Simulation summary

Crystal & System & Theory & Remark & Result \\
\hline
(101) α-cristobalite SiO$_2$ bearing 4.9 Si-H bonds per nm² & etch step (*O)3SiH + H2O(g) → (*O)2SiH(OH) + *OH (H2O breaking the Si-O back bond), 1.63 nm² surface cell & r²SCAN+rVV10 & this method missed its lab check on barriers & activation barrier relative to the adsorbed reactants 1.47 eV; E(TS) − E(separated reactants) 1.18 eV; reverse barrier height 0.73 eV; overall activation energy (maximum energy increase from any state to any subsequent state) 1.47 eV \\
adsorbate-free Ta(110) & reaction Et* + H* → C2H6 (ligand's removal by adsorbed hydrogen; following C2H6 → Et* + H*), 1.23 nm² surface cell & RPBE//r²SCAN+rVV10 & not checked against measurements & ΔE‡ 1.73 eV; reverse barrier from the adsorbed products 1.00 eV \\
H-covered Ge(100)-(2×1) at 1 ML (one H per dimer atom) & reaction Ge-H* + WF6 → Ge-F* + WHF5 (ligand's swap with surface hydrogen), 1.28 nm² surface cell & HSE06-D3(BJ)//r²SCAN+rVV10 & not checked against measurements; a higher saddle may lie on the way & activation barrier relative to the adsorbed state 0.99 eV; apparent activation energy (TS relative to the separated reactants) 0.58 eV; reverse barrier from the adsorbed products 0.28 eV; max(E$_j$ − E$_i$) over all states i and later states j of the reaction path, including the desorbed state 1.56 eV \\
a-Ta$_2$O$_5$ with 4.7 OH/nm² & reaction O-H* + O-AlCl2* → (O)2AlCl* + HCl (later ligand exchange; following O-H* + AlCl3 → O-AlCl2* + HCl; the grafted Al is bonded to one O and two OH of the surface), 1.27 nm² surface cell & rev-vdW-DF2//r²SCAN+rVV10 & r2SCAN+rVV10 missed its lab check on barriers; one patch of a glass that a learned potential made & ΔE‡ 1.00 eV; reverse barrier from the adsorbed products 0.01 eV; max(E$_j$ − E$_i$) over all states i and later states j of the reaction path, including the desorbed state 1.27 eV \\
pristine anatase TiO$_2$(101) & etch step CF3I(g) → CF3 (on 1 O and 1 Ti) + I (on 1 Ti) (CF3I breaking its C-I bond), 1.16 nm² surface cell & HSE06-D3(BJ)//r²SCAN+rVV10 & not checked against measurements & activation barrier relative to the adsorbed reactants 2.37 eV; E(TS) − E(separated reactants) 1.74 eV; reverse barrier height 3.16 eV; overall activation energy (maximum energy increase from any state to any subsequent state) 2.37 eV \\
α-phase Al$_2$O$_3$(0001) surface after hydroxylation, with an areal density of bridging OH of 15.3 nm⁻² & reaction O-H* + [Cu(iPr-amd)]2 → O-Cu2(iPr-amd)* + HiPr-amd (first ligand exchange; iPr-amd = N,N'-diisopropylacetamidinato), 1.37 nm² surface cell & rev-vdW-DF2//r²SCAN+rVV10 & r2SCAN+rVV10 missed its lab check on barriers & activation barrier relative to the adsorbed state 1.56 eV; apparent activation energy (TS relative to the separated reactants) 0.14 eV; reverse barrier from the adsorbed products 0.36 eV; max(E$_j$ − E$_i$) over all states i and later states j of the reaction path, including the desorbed state 1.56 eV \\
β-Si$_3$N$_4$(0001) surface terminated with 6.0 F and 6.0 NH per nm² & ligand transfer F* + SiCl3(CH3) → Cl* + SiFCl2(CH3), which hands Cl to a top Si atom (originally bonded to 3 N and 1 F), 1.50 nm² surface cell & r²SCAN+rVV10 & this method missed its lab check on barriers & activation barrier relative to the adsorbed state 2.33 eV; energy of the transition state relative to the isolated reactants 1.91 eV; reverse barrier from the adsorbed products 2.25 eV; largest cumulative energy rise from any state to a later one on the reaction and desorption pathway 2.33 eV \\
hydroxylated monoclinic HfO$_2$ (-111) with terminal and bridging OH densities of 2.3 and 2.3 nm⁻² respectively & reaction O-H* + AsCl3 → O-AsCl2* + HCl (first ligand exchange), 1.31 nm² supercell & rev-vdW-DF2//r²SCAN+rVV10 & r2SCAN+rVV10 missed its lab check on barriers; the reference surface relaxed to a lower form; the surface rearranged as it relaxed & energy barrier relative to the adsorbed reactants 0.44 eV; ΔE‡ relative to separated reactants -0.73 eV; reverse barrier from the adsorbed products 0.17 eV; overall barrier E$_b$ (biggest climb from any state to a downstream state, up to and including desorption) 0.64 eV \\
Si(100)-2×1 with the dangling bond of every dimer atom saturated by one Cl & etch step FNO(g) → F (held as an anion, near the surface but with no covalent bond to it) + NO (near the surface, with no covalent bond to it), with none of the surface's bonds parted, where the NO is held as a cation (the first reaction of FNO near the Si-Si back bond of (*Si)2(*SiCl)SiCl), 1.18 nm² surface cell & rev-vdW-DF2//r²SCAN+rVV10 & r2SCAN+rVV10 missed its lab check on barriers; a lower path may exist; another bond may react more easily; the saddle may be that of another motion & activation barrier relative to the adsorbed reactants 0.04 eV; E(TS) − E(separated reactants) -0.13 eV; reverse barrier height 0.10 eV; overall activation energy (maximum energy increase from any state to any subsequent state) 0.04 eV \\
hydroxylated bixbyite In2O3(111), with 3.4 bridging OH per nm² & reaction OH* + tBuOH → OtBu* + H2O (surface group's replacement), 1.78 nm² cell & HSE06-D3(BJ)//r²SCAN+rVV10 & not checked against measurements; the barrier may be largely the molecule's release from another site; the product isn't quite the equation's & activation barrier relative to the adsorbed state 0.28 eV; apparent activation energy (TS relative to the separated reactants) -1.06 eV; reverse barrier from the adsorbed products 0.00 eV; max(E$_j$ − E$_i$) over all states i and later states j of the reaction path, including the desorbed state 0.94 eV \\
wurtzite-structured ZnO(10-10) with no adsorbates & reaction ZnEt2 → ZnEt* + Et* (dissociative adsorption), 1.34 nm² surface cell & rev-vdW-DF2//r²SCAN+rVV10 & r2SCAN+rVV10 missed its lab check on barriers; a lower path may exist & activation barrier relative to the adsorbed state -0.05 eV; apparent activation energy (TS relative to the separated reactants) -1.40 eV; overall activation energy, largest rise from any state to a later one 0.11 eV \\
otherwise clean Ge(001)-2×1 & reaction F* + H* → HF(g) (recombinative desorption) at the two atoms of one dimer (Ge-F and Sn-H), 2.56 nm² cell & r²SCAN+rVV10 & this method missed its lab check on barriers & ΔE‡ 1.62 eV; reverse barrier from the adsorbed products 0.63 eV \\
otherwise H-terminated 3C-SiC(001)-(2×1) surface & reaction SiH3* + H* → SiH2* + H2(g) (elimination from an adsorbed fragment; the group's H leaves with the other site's H) at the two atoms of one dimer (Si-SiH3 and Si-H), 1.52 nm² surface cell & HSE06-D3(BJ)//r²SCAN+rVV10 & not checked against measurements & ΔE‡ 2.99 eV \\
bare Rh(111) & reaction WCl4* → WCl3* + Cl* (further dissociation; following WCl5 → WCl4* + Cl*; the grafted W is bonded to four Rh of the surface), 0.99 nm² cell & RPBE//r²SCAN+rVV10 & not checked against measurements; its electronic state is in doubt; r2SCAN+rVV10's magnetism here may be an artefact & ΔE‡ 0.26 eV \\
(10-10) face of AlN with all outermost Al singly NH$_2$-terminated and all outermost N singly H-terminated & reaction N-AlCl2* + NH3 + NH3 → N-AlCl(NH2)* + NH3·HCl (co-reactant's ligand exchange; following N-H* + AlCl3 → N-AlCl2* + HCl; the grafted Al is bonded to one N and two NH2 of the surface), 0.93 nm² supercell & HSE06-D3(BJ)//r²SCAN+rVV10 & r2SCAN+rVV10 missed its lab check on barriers & energy barrier relative to the adsorbed reactants 0.94 eV; ΔE‡ relative to separated reactants -0.02 eV; ΔE‡_rev (from an intermediate) 0.83 eV \\
adsorbate-free Cu(111) & reaction C5H5* + H* → CpH (ligand's removal by adsorbed hydrogen; following CpH → C5H5* + H*), 0.88 nm² surface cell & r²SCAN+rVV10 & not checked against measurements & ΔE‡ 1.14 eV; reverse barrier from the adsorbed products 0.58 eV; max(E$_j$ − E$_i$) over all states i and later states j of the reaction path, including the desorbed state 1.49 eV \\
non-crystalline Hf$_2$Si$_2$O$_5$N$_2$ & reaction Hf-O + NH3 → Hf-NH2 + H-O of one molecule with one Hf-O bond, single site chosen for a low-energy product: bond length 1.96 Å, Hf under attack with 6 O neighbors, departing O with 2 Hf neighbors and a bond angle of 147° & PBE0-D3(BJ) on r²SCAN+rVV10 geometries & barely checked against measurements; a learned potential made the glass; other bonds change too; probably about 0.2 eV too low, to judge by coupled cluster on molecules; the search is unsure in glasses with a metal; includes the molecule's move from another atom, where it may react more easily; the attacked bond doesn't fully break & E$_{TS}$ − E(lowest state of the molecule beside the bond) 1.27 eV \\
fluorinated m-ZrO$_2$(-111) with 18.0 F/nm² & ligand transfer F* + SiCl4 → Cl* + SiFCl3, which hands Cl to a top Zr atom (originally bonded to 5 F and 3 O; already with 2 Cl in place of as many F), 1.33 nm² surface cell & r²SCAN+rVV10 & this method missed its lab check on barriers; a higher saddle may lie on the way; a lower path may exist; the saddle may be that of another motion; the starting surface has a lower form; the surface is metastable, as it has a lower form & activation barrier relative to the adsorbed state 1.72 eV; energy of the transition state relative to the isolated reactants 1.24 eV; reverse barrier from the adsorbed products 1.35 eV; largest cumulative energy rise from any state to a later one on the reaction and desorption pathway 1.72 eV \\
otherwise clean GaAs(001) with the β2(2×4) reconstruction & reaction C(CH3)3* → H* + CH2C(CH3)2(g) (β-hydride elimination; the group's β H atom goes to the As atom that bore the alkyl) at the two atoms of one dimer (As-C(CH3)3 and bare As), dimer of the uppermost layer, lateral cell area of 2.55 nm² & rev-vdW-DF2//r²SCAN+rVV10 & not checked against measurements; a higher saddle may lie on the way; a lower path may exist; other bonds change too; the saddle covers only part of the step; the surface rearranged as it relaxed & ΔE‡ 1.65 eV; reverse barrier from the adsorbed products 0.48 eV \\
(0001) surface of LaF$_3$ & ligand transfer F* + SiCl3(CH3) → Cl* + SiFCl2(CH3), which hands Cl to a top La atom (originally bonded to 9 F), 1.33 nm² surface cell & rev-vdW-DF2//r²SCAN+rVV10 & r2SCAN+rVV10 missed its lab check on barriers; other bonds change too & barrier height measured from the initial state of the reaction path 0.29 eV; energy of the transition state relative to the isolated reactants -0.18 eV; reverse barrier from the adsorbed products 0.89 eV; largest cumulative energy rise from any state to a later one on the reaction and desorption pathway 0.55 eV \\